Simulation summary

r2SCAN+rVV10 run on hydroxylated wurtzite ZnO(0001), with 5.6 bridging OH per nm², F atom (bonded to Mo; accepting an H bond from O; one of 5 alike) of intact adsorbed MoF6, coverage 0.92 per nm² (remark: the slab has an unscreened polarization field; partly dissociated, with a bond stretched by over 18%; a bond of the surface opens) finished: fluorine–molybdenum bond length = 1.93 Å, accepted H-bond length (H···acceptor, O donor) = 1.69 Å, height above the topmost non-hydrogen atom of the adsorbate-free surface = 2.4 Å
GGA-PBEsol run on monoclinic ZrO2 (space group P21/c), Ta migration by the interstitial mechanism, path: the lowest for long-range travel along one line, charge +2 (remark: a rival form or path lies close; not checked against measurements) finished: ΔVm (> 0 if the migration barrier rises under compression) = -0.5 Å³
PBEsol on rescaled r2SCAN geometries run on one additional Cl atom incorporated in an amorphous W4N matrix, one supercell, top saddle on the easiest periodic (endless) path, surrounded by W at 2.25, 2.28, 2.40, 2.47 Å, no zero-point energy (remark: not checked against measurements; for H in metallic glasses such barriers are mostly above the measured ones; a learned potential made the glass) finished: activation energy for permeation per atom relative to Cl2 gas = 4.08 eV
r2SCAN+rVV10 run on AlN(0001), with three F for every four top Al atoms, after adsorbing 1.0 HF per nm², 1.00 nm² cell (remark: a rebuilt layer, which a real surface needn't reach; the polar slab has an unscreened field) finished: VBM of the upper half of the slab vs. vacuum = -8.94 eV, conduction band minimum of the slab's upper half relative to vacuum = -3.97 eV
r²SCAN run on orthorhombic HfSi2 (space group Cmcm), unsupported nanowire of diameter 1.54 nm with its axis along [001], made, wire stoichiometry Hf14Si28, 42-atom 1D unit cell, axial current, 300 K, resolved by projection on spheres around the atoms (remark: partly reconstructed from the ideal cut) finished: fraction of the ballistic conductance carried by undercoordinated atoms = 64.0 %
r²SCAN run on P at the Σ11 (332)[1-10] symmetric tilt grain boundary of fcc Cu, solute coverage of one atom per 1.20 nm² (remark: this method missed its lab check) finished: impurity segregation energy from substitutional solution in bulk copper, energetically most favourable site (negative if bound) = -0.57 eV
PBEsol on rescaled r2SCAN geometries run on cubic Rh (space group Fm-3m), (111) cleavage with Nb replacing Rh atoms at the fracture plane, Γ_Nb = 4.0 nm⁻² (1 per 4 primitive 2D cells), cell charge q = 0, cleaved between atomic planes spaced by 2.19 Å (remark: not checked against measurements; may be of another magnetic state) finished: relaxed cleavage energy (sum over both faces) = 5.09 J m-2
PW6B95-D3(BJ)//ωB97X-D3(BJ) run on reaction of CoCl2 with SiH2Cl2 to form Co(SiHCl2)Cl and HCl in the gas phase (remark: not checked against measurements; a ground state's spin is unsure; an atom bridges the metal and another atom in the product) finished: ΔHr(T = 298 K) = 131.5 kJ mol⁻¹
transition-state theory with Eckart tunneling on ωB97M-V//ωB97X-D3(BJ) run on gas-phase reaction Ti(OH)2Br2 + H2O → Ti(OH)3Br + HBr (remark: this method missed its lab check on rates) finished: log10 of the high-pressure-limit rate constant (cm³ molecule⁻¹ s⁻¹) at 100 °C = -16.9, log10 of the high-pressure-limit rate constant (cm³ molecule⁻¹ s⁻¹) at 200 °C = -16.2, log10 of the high-pressure-limit rate constant (cm³ molecule⁻¹ s⁻¹) at 300 °C = -15.7, log10 of the high-pressure-limit rate constant (cm³ molecule⁻¹ s⁻¹) at 400 °C = -15.4
rev-vdW-DF2//r2SCAN+rVV10 run on α-cristobalite SiO2(101) with 4.9 single silanols per nm², reaction O-Mn(C5H5)* + H2O + H2O → O-Mn(OH)* + CpH + H2O (co-reactant's ligand exchange; following O-H* + MnCp2 → O-Mn(C5H5)* + CpH; the grafted Mn is bonded to one O and one OH of the surface), 1.63 nm² cell (remark: not checked against measurements; the reference surface isn't in its lowest form; the reference surface relaxed to a lower form) finished: coadsorption energy of the two molecules prior to reaction (negative when bound) = -1.56 eV
RPBE on rescaled PBEsol geometries run on hexagonal Co (space group P63/mmc), unsupported nanowire of diameter 1.52 nm with its axis along [2-1-10], made, 43 atoms/cell, 300 K, I ∥ wire axis (remark: not checked against measurements; a lower magnetic state may have been missed) finished: ballistic Landauer conductance = 28.4 G₀, area-specific ballistic conductance G_bal/A = 1.16 ×10¹⁵ S/m², specific ballistic conductance (G/A) divided by its bulk value = 1.09, ratio of electrical conductivity to that of the bulk for a common constant relaxation time = 1.07, relative contribution of the majority spin channel to the total ballistic conductance = 46 %
B3LYP-D4/C-PCM run on fourth TS on the aqueous pathway for HF-induced Si–N bond cleavage in the SiF3–NHSi(NH2)3 cluster representing silicon nitride, 3 further explicit waters, etchant at 1 mol/L, associative path; at this point: Si-N breaks finished: r(Si–N_leaving) = 3.035 Å, imag. freq. (abs. value) = 55 1/cm
HSE06 ΔSCF on r2SCAN geometries run on a-In–Ga–Zn–O with cation ratio In:Ga:Zn = 1:2:1, Ga atom (neighbours O at 1.79, 1.80, 1.88 and 1.90 Å; nearest metal Ga at 3.12 Å; 2.42 Å from the defect) at interstitial H (charge +1; as a hydroxyl; nearest metals Ga at 2.4 Å, Ga at 2.5 Å, Zn at 2.9 Å, In at 3.1 Å and Ga at 3.2 Å) (remark: not checked against measurements; a learned potential made the glass; without the cell's charged background, about 0.2 eV higher per unit of positive charge) finished: ΔBE(Ga 2p) relative to the Ga mean in the defect-free film = 0.36 eV
rev-vdW-DF2 run on reaction HCOOH* → HCO* + OH* on Ru(0001) precovered with 1.3 hfac per nm², 1.59 nm² cell, hfac: hexafluoroacetylacetonate (remark: this method missed its lab check on clean surfaces' barriers; the clean surface's cell may differ in width) finished: transition-state destabilization relative to the clean surface, both energies referenced to the gas (positive = less stable) = -0.16 eV
PBEsol ΔSCF on r2SCAN+rVV10 geometries run on bare TiN(100), S atom (bonded to C, and to Ti of the surface) of intact adsorbed COS, coverage 0.86 per nm² (remark: not checked against measurements) finished: S 2p3/2 binding energy shift relative to S bonded to C in gas-phase COS (work function of the adsorbate-free surface added) = -5.90 eV
PBEsol on HSE06 geometries run on GeO2 on (001) germanium, Ge dangling bond (backed by three O) (charge 0; spin moment 1 μB; 3.6 Å into the amorphous GeO2 from the interface; nearest its centre are Ge at 0.0 Å, O at 1.7 Å and O at 1.8 Å) in a stack (remark: atoms' shifts narrowly missed their lab check; one small model of the interface) finished: defect-induced initial-state Ge 2p core-level shift for one atom 0.0 Å from the defect center = 0.01 eV, defect-induced initial-state O 1s core-level shift for one atom 1.7 Å from the defect center = 0.20 eV, defect-induced O 1s XPS binding energy shift in the initial-state approximation, averaged over 2 atoms located 1.8 Å from the center of the defect = 0.15 eV, defect-induced initial-state Ge 2p core-level shift for one atom 3.0 Å from the defect center = 0.02 eV, defect-induced initial-state Ge 2p core-level shift for one atom 3.2 Å from the defect center = 0.03 eV, defect-induced initial-state Ge 2p core-level shift for one atom 3.3 Å from the defect center = 0.03 eV